First-principles data

According to r2SCAN+rVV10, a surface W atom (bonded to 10 W, and to O and C of the adsorbate; level with the adsorbate-free surface's top heavy atom; one of 2 alike) beside reacted tricarbonyl(2,3-dimethylbutadiene)ruthenium (split into C8H10O2Ru (on W) and CO (on W)) on bare W(110) (coverage 0.88 per nm²) (remark: other products may be lower) has a shortest bond length W-W of 2.63 Å, a longest bond length W-W of 3.35 Å, a bond length W-O (to the adsorbate) of 2.11 Å and a bond length W-C (to the adsorbate) of 2.33 Å.